According to PET-OMAD-S (machine-learned potential), Cd$_3$Sn$_2$Se$_4$Te (#160) has a lowest optical phonon at the zone centre (negative if imaginary) of 34.97 cm⁻¹. At the DFT (PBEsol) level, Y2PdAl6 (P-3m1) shows a lowest optical phonon at the zone centre (negative if imaginary) of 95.46 cm⁻¹, a resistivity from phonons at 300 K (in the basal plane) of 29.38 μΩ cm, a resistivity from phonons at 300 K (along c) of 34.09 μΩ cm, an electron-phonon coupling constant λ of 0.383 and an electrons' mean free path at 300 K of 6.300 nm. At the hybrid DFT (HSE06) level, TaNbVW (F-43m) shows a lowest optical phonon at the zone centre (negative if imaginary) of 141.3 cm⁻¹. At the DFT (PBEsol) level, SnGeSiO$_6$ (#149) (-4.5% biaxial strain in the (0001) plane) shows a lowest optical phonon at the zone centre (negative if imaginary) of 213.5 cm⁻¹, a mean electronic relative permittivity of 4.024, a long-wavelength refractive index (mean over directions) of 2.006 and a birefringence (extraordinary less ordinary index) of 0.021. According to DFT (PBEsol), CuAlCl$_4$ (#82) has a lowest optical phonon at the zone centre (negative if imaginary) of 56.41 cm⁻¹, a mean electronic relative permittivity of 3.095, a long-wavelength refractive index (mean over directions) of 1.759 and a birefringence (extraordinary less ordinary index) of 0.044. At the EAM (force field) level, Ni$_2$CuAl$_3$ (#65) (at 5 GPa) shows a lowest optical phonon at the zone centre (negative if imaginary) of 45.59 cm⁻¹. According to DFT (PBEsol), Ag$_2$SeO$_4$ (#70) has a lowest optical phonon at the zone centre (negative if imaginary) of 22.02 cm⁻¹. At the HSE06+D3 level, TiAs$_2$O$_6$F$_2$ (#147) shows a lowest optical phonon at the zone centre (negative if imaginary) of 91.75 cm⁻¹. According to hybrid DFT (HSE06), Sr$_2$Ga$_3$Ge (#25) has a lowest optical phonon at the zone centre (negative if imaginary) of 56.23 cm⁻¹. According to PET-MAD-S 1.6 (machine-learned potential), MgZn$_3$Se$_2$STe (#8) has a lowest optical phonon at the zone centre (negative if imaginary) of 69.78 cm⁻¹. According to DFT (PBEsol), AgCu$_5$ (#123) (-1.5% uniaxial strain along [110]) has a lowest optical phonon at the zone centre (negative if imaginary) of 77.64 cm⁻¹. At the PET-OMat-S (machine-learned potential) level, NbV$_3$Ni$_2$ (#42) shows a lowest optical phonon at the zone centre (negative if imaginary) of 136.1 cm⁻¹. At the DFT (PBEsol) level, MgHf$_3$N$_4$ (#221) (+3.6% shear strain between [001] and [110]) shows a lowest optical phonon at the zone centre (negative if imaginary) of 137.0 cm⁻¹. According to SevenNet-l3i5 (machine-learned potential), Ba$_2$SiSe$_5$ (#8) has a lowest optical phonon at the zone centre (negative if imaginary) of 36.29 cm⁻¹. At the DFT (PBEsol) level, RbLuO$_2$ (#194) shows a lowest optical phonon at the zone centre (negative if imaginary) of 40.11 cm⁻¹, a mean electronic relative permittivity of 3.910, a long-wavelength refractive index (mean over directions) of 1.977 and a birefringence (extraordinary less ordinary index) of -0.102. At the DFT (PBEsol) level, BaCa$_3$Se$_4$ (#194) shows a lowest optical phonon at the zone centre (negative if imaginary) of 32.61 cm⁻¹, a mean electronic relative permittivity of 5.843, a long-wavelength refractive index (mean over directions) of 2.417 and a birefringence (extraordinary less ordinary index) of 0.071. At the DFT (PBEsol) level, TaC (#63) (on the lattice of TaB) shows a lowest optical phonon at the zone centre (negative if imaginary) of -100.8 cm⁻¹. According to r2SCAN+D3(BJ), ZrTiBr$_8$ (#3) has a lowest optical phonon at the zone centre (negative if imaginary) of 32.17 cm⁻¹. According to DFT (PBEsol), beta-NaS (#194) has a lowest optical phonon at the zone centre (negative if imaginary) of 64.66 cm⁻¹, a mean lattice thermal conductivity at 300 K of 1.627 W/(m K), a lattice thermal conductivity across the c axis at 300 K of 1.874 W/(m K), a lattice thermal conductivity along the c axis at 300 K of 1.134 W/(m K) and a mean lattice thermal conductivity at 300 K with a single isotope of each element of 1.629 W/(m K). At the optB88-vdW level, TiGaB (#187) (+1% biaxial strain in the (0001) plane) shows a lowest optical phonon at the zone centre (negative if imaginary) of 73.52 cm⁻¹. According to hybrid DFT (HSE06), MgLaCu$_2$ (#225) (+1.2% biaxial strain in the (111) plane) has a lowest optical phonon at the zone centre (negative if imaginary) of 57.33 cm⁻¹. At the DFT (r2SCAN) level, In2NP (P3m1) (-1.5% biaxial strain in the (0001) plane) shows a lowest optical phonon at the zone centre (negative if imaginary) of 41.13 cm⁻¹. According to DFT (PBEsol), NbIrCo (#194) (+3.6% uniaxial strain along [11-20], other dimensions held) has a lowest optical phonon at the zone centre (negative if imaginary) of 77.15 cm⁻¹. According to DFT (PBEsol), AlB2-type VB$_2$ (+4.5% shear strain between [0001] and [1-100]) has a lowest optical phonon at the zone centre (negative if imaginary) of 441.2 cm⁻¹.